monoclinic Hf4ZrS5Se5 (#8), isolated sheet, number of layers: 2; r²SCAN+rVV10 (remark: doubtful); electron affinity χ: 5.05 eV